Na2SbAsSe4 (space group P-1) by r²SCAN+rVV10 -> enthalpy of formation -0.7 eV per atom
NaPd3B2 (space group P6/mmm) by r2SCAN meta-GGA -> enthalpy of formation -0.2 eV per atom
trigonal Ga6W11Te5Se6S17 (space group P3, No. 143) by r²SCAN+rVV10 -> enthalpy of formation -0.7 eV per atom
trigonal MgCd2P2 (space group P3m1, No. 156) by r²SCAN+rVV10 -> enthalpy of formation -0.3 eV per atom
Pt3Zn2Ga (space group P4/mmm) by optB86b-vdW -> enthalpy of formation -0.5 eV per atom
cubic Zn8Se7S (space group F-43m, No. 216) by HSE06 hybrid DFT -> enthalpy of formation -0.9 eV per atom
monoclinic Tl2CuAsO4 (space group P21/c, No. 14) by r²SCAN+U -> enthalpy of formation -1.1 eV per atom
tetragonal TlCuO (space group P41, No. 76) by r²SCAN+U -> enthalpy of formation -0.6 eV per atom
tetragonal Li2PtGe2 (space group I41/amd, No. 141) by r2SCAN meta-GGA -> enthalpy of formation -0.5 eV per atom
cubic Ba8O7 (space group Fm-3m, No. 225) by r²SCAN+rVV10 -> enthalpy of formation -2.6 eV per atom
orthorhombic LiNiSi (space group Pnma, No. 62) by r2SCAN meta-GGA -> enthalpy of formation -0.4 eV per atom
rhombohedral K6CdTl6Pb6 (space group R-3, No. 148) by r2SCAN meta-GGA -> enthalpy of formation -0.2 eV per atom
hexagonal ZnMoN2 (space group P63/mmc, No. 194) by r²SCANh -> enthalpy of formation -0.4 eV per atom
cubic MgTi3N4 (space group Pm-3m, No. 221) by r2SCAN meta-GGA -> enthalpy of formation -1.8 eV per atom
HfP2O6 (space group P21) by r2SCAN meta-GGA -> enthalpy of formation -2.7 eV per atom
orthorhombic HfNb11In2Sb2 (space group Fmm2, No. 42) by r2SCAN meta-GGA -> enthalpy of formation -0.2 eV per atom
triclinic ZnIn3AsS4 (space group P1, No. 1) by r²SCAN+rVV10 -> enthalpy of formation -0.7 eV per atom
orthorhombic Cu2TiTe3 (space group C2221, No. 20) by r²SCAN+rVV10 -> enthalpy of formation -0.4 eV per atom
ScV4C4H (space group I4/m) by r2SCAN meta-GGA -> enthalpy of formation -0.6 eV per atom
DySi3O (space group P-3m1) by r²SCAN+rVV10 -> enthalpy of formation -1.5 eV per atom
monoclinic Ti4Ag9C3 (space group P2/m, No. 10) by DFT (PBEsol) -> enthalpy of formation -0.4 eV per atom
Sr3LaTiNb3O12 (space group R-3m) by r2SCAN meta-GGA -> enthalpy of formation -3.2 eV per atom
monoclinic TbBO3 (space group C2/c, No. 15) by r2SCAN meta-GGA -> enthalpy of formation -3.4 eV per atom
hexagonal W2Mn3Os (space group P63/mmc, No. 194) by r2SCAN meta-GGA -> enthalpy of formation 0.0 eV per atom
monoclinic La2TiNbO3N3 (space group Pm, No. 6) by HSE06 hybrid DFT -> enthalpy of formation -2.4 eV per atom
orthorhombic ZnBeO2 (space group Pna21, No. 33) by r2SCAN meta-GGA -> enthalpy of formation -2.3 eV per atom
orthorhombic ScMgB4 (space group Pmmm, No. 47) by r2SCAN meta-GGA -> enthalpy of formation -0.5 eV per atom
tetragonal PbU2O2 (space group I4/mmm, No. 139) by r2SCAN meta-GGA -> enthalpy of formation -2.3 eV per atom
LiCu2Al (space group P63/mmc) by r2SCAN meta-GGA -> enthalpy of formation -0.1 eV per atom
rhombohedral Mg5SeS4 (space group R3m, No. 160) by HSE06 hybrid DFT -> enthalpy of formation -1.5 eV per atom
orthorhombic Al2Si2O7 (space group Fdd2, No. 43) by HSE06 hybrid DFT -> enthalpy of formation -3.0 eV per atom [measured: Al2Si2O7 (metakaolinite): formation enthalpy = -792.7 kcal/mol, or -3.125 eV/atom (298 K)]
orthorhombic TiWO4 (space group Cmmm, No. 65) by r²SCAN+U -> enthalpy of formation -2.6 eV per atom